binary-encounter-Bethe (BEB) theory on G0W0 levels//ωB97X-D3(BJ) run on gaseous GaMe(OtBu), name: (tert-butoxo)(methyl)gallium (remark: not checked against measurements) finished: k_ion (Maxwellian electrons, k_BT = 2 eV) = 6.3e-16 m³/s, k_ion (Maxwellian electrons, k_BT = 3 eV) = 4.4e-15 m³/s, k_ion (Maxwellian electrons, k_BT = 5 eV) = 2.7e-14 m³/s, k_ion (Maxwellian electrons, k_BT = 10 eV) = 1.4e-13 m³/s
r2SCAN molecular dynamics run on initially bare Ge(100), with buckled dimers (p(2×2)), then modified (added HF: 1.6 per nm²), recoil ejection of H from the surface, kick along the outward normal to the H atom, which has 1 H-Ge bond to the surface and lies 0.15 Å below the highest atom, 1.28 nm² cell at 0 K, one trajectory after a recoil of 3.278 eV finished: instantaneous restoring force experienced by H at time 2.28 fs = 2.71 eV/Å, instantaneous restoring force experienced by H at time 5.35 fs = 2.18 eV/Å, instantaneous restoring force experienced by H at time 9.99 fs = 0.66 eV/Å, instantaneous restoring force experienced by H at time 16.62 fs = 0.25 eV/Å
detailed balance with unit sticking on r2SCAN+rVV10//rev-vdW-DF2 run on adsorbed SiH₃F on ZrSi₂(021) (axes c < a < b) with Si termination (remark: the same calculation in rev-vdW-DF2 missed its lab check on binding energies) finished: common logarithm of the desorption rate coefficient k_des in s⁻¹ at 200 °C = 10.8, common logarithm of the desorption rate coefficient k_des in s⁻¹ at 300 °C = 11.6, common logarithm of the desorption rate coefficient k_des in s⁻¹ at 400 °C = 12.1
r2SCAN-D4//ωB97X-D3(BJ) run on the gas-phase dissociative electron attachment e⁻ + Cr(CO)5(PF3) → Cr(CO)5 + PF3⁻ (remark: not checked against measurements) finished: 0 K thermochemical limit for the reaction = 1.96 eV
DD-r2SCAN run on α-aluminium oxide (No. 167), oxygen divacancy (V_O–V_O), μ_tot(q = +1) = 1 μB, μ_tot(q = 0) = 0 μB finished: mass-weighted atomic displacement between the relaxed +1 and 0 charge states = 1.56 amu^½ Å, largest shift in atomic position between the relaxed +1 and 0 charge states = 0.14 angstrom
HISS run on P_Si associated with H near the HfO₂/SiO₂/Si₀.₇₅Ge₀.₂₅(001) interface, Si₀.₇₅Ge₀.₂₅ strained to Si, 7.3 Å into Si₀.₇₅Ge₀.₂₅ from interface 1 (top (001) face of Si₀.₇₅Ge₀.₂₅, in contact with SiO₂) (remark: one site in one model; the passivant doesn't stay bonded at the defect; its depth differs with its charge; not checked against measurements) finished: defect passivation energy with a reservoir of H₂ molecules and a mid-gap Fermi level in Si₀.₇₅Ge₀.₂₅ (negative for an exothermic reaction) = 1.29 eV
PBE0-D3(BJ) run on gas-phase reaction SiF4(thf) → SiF4 + THF, thf: tetrahydrofuran finished: Wiberg-Mayer bond order to the leaving group (total) = 0.25, relaxed force constant of the breaking bond = 14 N/m, electronic dissociation energy to unrelaxed fragments = 89 kJ mol⁻¹
r2SCAN on HSE06 geometries run on hexagonal gallium(III) nitride, complex of fluorine at the nitrogen position and fluorine at the nitrogen position (F_N–F_N), charge +1, spin 1/2, about C1 symmetry, nucleus: Ga with 3 N at 1.97 to 1.99 Å and 1 Ga at 2.51 Å, 3.13 Å from the atom with the most spin (remark: this charge is never the stable one; the isotropic part lacks core polarization; in a test radical the isotropic part was over 25% off the all-electron value) finished: ⁶⁹Ga isotropic hyperfine coupling = 78.1 MHz, b(⁶⁹Ga) (axial hf term, A∥ = a + 2b) = 21.2 MHz